r²SCAN gives Hf on Y's site next to interstitial O in cubic Y2O3 (Ia-3) (charge -1, C1 symmetry, local vibrational mode: the 3rd highest of 3, mostly of atoms other than the defect's O) (remark: may lie within the host's longitudinal optical band) a share of the mode's kinetic energy (on an O 2.65 Å from the defect's O) of 0.18, a share of the mode's kinetic energy (on a nearby O) of 0.07, a share of the mode's kinetic energy (on an O 2.49 Å from the defect's O) of 0.06, a share of the mode's kinetic energy (on an O 2.58 Å from the defect's O) of 0.06, a share of the mode's kinetic energy (on an O 2.53 Å from the defect's O) of 0.05 and a share of the mode's kinetic energy (on an O 2.71 Å from the defect's O) of 0.04.

r²SCAN predicts that Mg at the coincidence boundary between Cu (111) and hexagonal wurtzite AlN (0001) terminated by Al (areal solute density 1/0.72 nm⁻², commensurate 13:9 surface cells, θ = 13.9°, ε(AlN) = -2.2%, -2.2%) (remark: this method missed its lab check; an idealized interface, with no sites tried inside the AlN; the conductor would break within itself first) has a Rice-Wang change in the work of separation per solute atom (negative if embrittling) (solute on the Cu fracture surface) of -0.48 eV and a change in the work of separation per area (solute on the Cu fracture surface) of -0.11 J/m².

r2SCAN on HSE06 geometries gives a complex of O-site F and Hf-site Al (F_O–Al_Hf) in hafnia (Pca21, #29) (charge -1, spin 1/2, on the O site with 3 Hf at a mean 2.10 Å, about C1 symmetry, nucleus: Hf with 7 O at 2.06 to 2.27 Å, 3.46 Å from the atom with the most spin) (remark: this charge is never the stable one; the electron may be partly the host's own) a net spin on the atom (in its Voronoi cell) of 0.060 electrons.

PBE0-D3(BJ)//ωB97X-D3(BJ) gives the gas-phase dissociation NbF5(NHMe2) → NbF5 + HNMe2 (remark: not checked against measurements) a bond dissociation energy at 0 K of 1.30 eV.

r²SCAN predicts that Ni at the Σ7 (321)[-111] symmetric tilt grain boundary in fcc Cu (one solute atom per 0.96 nm²) (remark: only its sign was checked against measurements) has a Rice-Wang change in the work of separation per solute atom (negative if embrittling) (solute at its most stable site on either fracture surface) of -0.01 eV and a change in the work of separation per area (solute at its most stable site on either fracture surface) of 0.00 J/m².

PBEsol on rescaled r2SCAN geometries predicts that an isolated [110] nanowire with a diameter of 0.48 nm, made of ditantalum silicide (I4/mcm, #140) (10-atom Ta6Si4 repeat unit) (remark: this method missed its lab check on elements' work functions) has a work function of 3.88 eV.

DD-PBE0 on HSE06 geometries predicts that a complex of substitutional Se and substitutional Au (Se_Si–Au_Si) in diamond cubic silicon (charge +2, spin 1/2, about Cs symmetry, nucleus: Si with 3 Si at 2.32 to 2.35 Å and 1 Au at 2.41 Å, with the most spin) has a net spin on the atom (in its Voronoi cell) of 0.207 electrons.

r2SCAN+rVV10 gives the etch step (*NH)2(*O)SiF + HF(g) + NH3(g) → (*NH)2SiF2 + *OH + NH3(g) (HF breaking the Si-O back bond, with NH3 as the proton's relay) on amorphous Si2N2O with 1.7 NH2, 3.4 OH and 3.4 NH per nm² (at the Si that starts bonded to F at 1.59, O at 1.64, N at 1.69 and N at 1.71 Å, whose 1.64 Å bond breaks, 1.18 nm² cell) (remark: this method missed its lab check on barriers; its edge-sharing tetrahedra may be unusually reactive; one patch of a glass that a learned potential made; one site of one small amorphous model; the surface is metastable, as it has a lower form) a transition-state energy (relative to the separated reactants) of -0.52 eV and a reverse barrier (from the adsorbed products) of 0.70 eV.

r2SCAN with semicore states gives an O atom (bonded to 2 In and 1 Ga at 1.87 to 2.23 Å) in amorphous indium-gallium oxide (2:1 In:Ga) (defect-free quenched configuration #7) (remark: such values missed their lab check; a learned potential made the glass) a quadrupole coupling C_Q of ¹⁷O of 4.70 MHz.

optB88-vdW//rev-vdW-DF2 predicts that the reaction Si3H8* → SiH3SiHSiH3* + H* on Ru/Si-terminated CsCl-type RuSi(110) precovered with 6.2 CO per nm² (0.97 nm² cell) (remark: the same calculation in rev-vdW-DF2 missed its lab check on clean surfaces' barriers; it may split as it lands; the barrier may be too high, as the path starts above the reactants' lowest state) has an activation barrier from the adsorbed reactant of 0.82 eV.

r²SCAN gives the 13 O atoms (those within 4 Å of the defect) at interstitial H (charge -1; as H on metal; nearest metals In at 1.8 Å, In at 2.6 Å, In at 2.9 Å, In at 3.0 Å and In at 3.1 Å) in a-InGaZnO (In:Ga:Zn = 10:1:1) (remark: not checked against measurements; a learned potential made the glass; the structure isn't a minimum in HSE06; usually not the lowest form at this charge; without the cell's charged background, about 0.2 eV higher per unit of positive charge) a mean initial-state O 1s binding-energy shift (relative to the same atoms without the defect) of -0.03 eV.

r²SCAN predicts that a Zn atom (neighbours O at 1.92, 1.99 and 2.03 Å; H at 1.71 Å; nearest metal Zn at 2.93 Å; 1.71 Å from the defect) at an O vacancy holding one H (charge 0; as H on metal; the missing O was bonded to 5 Zn; nearest metals Zn at 2.0 Å, Zn at 2.2 Å, Zn at 2.2 Å, Zn at 2.4 Å and Zn at 2.5 Å) in amorphous gallium-zinc oxide (1:5 Ga:Zn) (remark: not checked against measurements; a learned potential made the glass; it may ionize in a larger cell; the isotropic part lacks core polarization; this form is never the stable one in HSE06) has an isotropic ⁶⁷Zn hyperfine coupling of 13.9 MHz, a principal ⁶⁷Zn hyperfine value (smallest in size) of 12.5 MHz, a principal ⁶⁷Zn hyperfine value (middle in size) of 12.6 MHz and a principal ⁶⁷Zn hyperfine value (largest in size) of 16.5 MHz.